First-principles data

Q: What does vdW-DF-cx give for a (100)-oriented surface of PdAu4Ag3 intermetallic (space group I4/mmm) (film 8.1 angstroms in thickness)?
A: The work function φ is 4.77 eV.

Task: estimate the r²SCAN+SOC result for As(P) in Ba5P2Sb (space group Fmmm) (1-in-8 replacement) (remark: doubtful: it includes the strain energy of another functional's geometry).
Answer: substitution energy -0.21 eV

Task: estimate the GGA-PBEsol result for Zn2Cr3AlSe8 (zinc chromium aluminum selenide) (space group R-3m).
Answer: formation energy per atom -0.62 eV per atom

Q: What does optPBE-vdW give for YLuSi2 (yttrium lutetium silicide) (space group Pm)?
A: The N(E) within ~0.4 eV of E_F is 0.511 states/eV per atom and the energy relative to the composition-weighted average of YSi and LuSi in their Cmcm forms is 6.621 meV/atom.

Task: estimate the r²SCAN result for a (10-10)-oriented surface of Hf2Mn3Ga intermetallic (space group P63/mmc) (film 8.5 angstroms in thickness).
Answer: surface energy γ 1.63 J/m²

Task: estimate the MACE-MPA-0 (machine-learned potential) result for neutral Pt(Se) in La2PtSe (lanthanum platinum selenide) (space group P63/mmc) (32-atom supercell, referenced to the pure elements).
Answer: defect formation energy 1.92 eV

Q: What does HSE give for a (001)-oriented surface of LaZnAl intermetallic (space group C2/m) (film 10.9 angstroms in thickness)?
A: The work function φ is 2.67 eV.

Q: What does HSE give for Ti(Sc) (6-fold site) in Sc5InAl2 intermetallic (space group I4/mcm) (1-in-20 replacement)?
A: The substitution energy is 0.61 eV.

Q: What does vdW-DF3-opt1 give for the (110) surface of LiNbOsSn (space group F-43m) (13.4 Å film) (remark: doubtful: it includes the strain energy of another functional's geometry)?
A: The surface energy γ is 2.16 J/m².

Q: What does HSE give for Ta substituting for Zn in wurtzite ZnO (space group P63mc) (1 in 18) (remark: doubtful: it includes the strain energy of another functional's geometry)?
A: The substitution energy is 1.92 eV.

Q: What does HISS give for Cl substituting for Se (site 2 of 4) in TiHf2TaSe8 (space group P2/m) (1 in 16) (remark: doubtful: a reported test of magnetic order or of stability may not show what is said of it)?
A: The N(E) within ~0.4 eV of E_F is 0.128 states/eV per atom.

Task: estimate the v2-sregTM result for an As2MgPd7Sb2(001) slab (space group C2/m) (film 15.0 angstroms in thickness) (remark: doubtful).
Answer: work function φ 4.82 eV